| compound | space group | functional | remark | heat of formation [eV atom⁻¹] |
|---|---|---|---|---|
| cubic TaW$_{2}$Ru | F-43m, no. 216 | RPA@r²SCAN | - | -0.05 |
| orthorhombic Hf$_{3}$TiCN$_{3}$ | Immm, no. 71 | rev-vdW-DF2 | doubtful: it includes the strain energy of another functional's geometry | -1.81 |
| tetragonal TaNi$_{2}$Si$_{2}$ | I4/mmm, no. 139 | PET-OMat-S (machine-learned potential) | - | -0.51 |
| cubic Ir$_{7}$Zn | Fm-3m, no. 225 | HSE | - | -0.06 |
| orthorhombic Ge$_{3}$C | Imm2, no. 44 | r²SCAN | - | 0.42 |
| orthorhombic Ti$_{6}$HfTa$_{2}$In$_{3}$ | Cmmm, no. 65 | PET-OMat-S (machine-learned potential) | - | -0.11 |
| rhombohedral Sn$_{2}$Se$_{3}$ | R-3m, no. 166 | HSE | doubtful: it includes the strain energy of another functional's geometry | -0.35 |
| trigonal Hf$_{2}$CoPdGe$_{2}$ | P3m1, no. 156 | r²SCAN-L | - | -0.61 |
| TiZrCrMo3 | R3m | PET-OMat-S (machine-learned potential) | - | -0.04 |
| InNbO4 | P2/c | DFT-LDA | - | -2.63 |
| orthorhombic ordered AlAs$_{0.6}$Sb$_{0.4}$ | Imm2, no. 44 | GGA-PBEsol | - | -0.28 |
| tetragonal Ag$_{2}$GaBO$_{4}$ | I-4, no. 82 | MACE-MPA-0+D3(BJ) (machine-learned potential) | - | -1.46 |
| monoclinic NbWRuC$_{3}$ | Cm, no. 8 | r²SCAN+SOC | - | -0.05 |
| cubic MgAuGa | F-43m, no. 216 | RPA@r²SCAN | - | -0.36 |
| orthorhombic TaAl$_{2}$ | Cmcm, no. 63 | LAK | - | -0.31 |
| NaAlHfO4 | I-4 | HSE | - | -3.00 |